Computed values

At the ωB97X-D3(BJ) level, gaseous Mn(O2CH) (name: (formato)manganese) shows a Hirshfeld charge on the Mn atom of 0.35 e, a Hirshfeld charge on the formato ligand of -0.35 e, a Hirshfeld spin population on the Mn atom of 5.80 and a Hirshfeld spin population on the formato ligand of 0.20. According to ωB97X-D3(BJ), gaseous Mn(OH)(CO)3⁺ (sextet, cation of: tricarbonyl(hydroxo)manganese) has a Hirshfeld charge on the Mn atom of 0.47 e, a Hirshfeld charge on the hydroxo ligand of -0.21 e, a least positive Hirshfeld charge on one carbonyl ligand of 0.24 e, a most positive Hirshfeld charge on one carbonyl ligand of 0.25 e, a Hirshfeld spin population on the Mn atom of 4.49 and a Hirshfeld spin population on the hydroxo ligand of 0.26. At the ωB97X-D3(BJ) level, gaseous MnCl2 (name: manganese dichloride) shows a Hirshfeld charge on the Mn atom of 0.56 e, a Hirshfeld charge on each Cl atom of -0.28 e, a Hirshfeld spin population on the Mn atom of 4.76 and a Hirshfeld spin population on each Cl atom of 0.12. At the ωB97X-D3(BJ) level, gaseous Mn(O2CH)2⁻ (septet, anion of: bis(formato)manganese) (remark: a ground state's spin is unsure) shows a Hirshfeld charge on the Mn atom of 0.05 e, a Hirshfeld charge on each formato ligand of -0.53 e, a Hirshfeld spin population on the Mn atom of 5.67 and a Hirshfeld spin population on each formato ligand of 0.17. According to ωB97X-D3(BJ), gaseous MnI⁻ (sextet, anion of: manganese monoiodide) has a Hirshfeld charge on the Mn atom of -0.41 e, a Hirshfeld charge on the I atom of -0.59 e, a Hirshfeld spin population on the Mn atom of 4.94 and a Hirshfeld spin population on the I atom of 0.06. According to ωB97X-D3(BJ), gaseous Mn(OH)2 (name: dihydroxomanganese) has a Hirshfeld charge on the Mn atom of 0.60 e, a Hirshfeld charge on each hydroxo ligand of -0.30 e, a Hirshfeld spin population on the Mn atom of 4.74 and a Hirshfeld spin population on each hydroxo ligand of 0.13.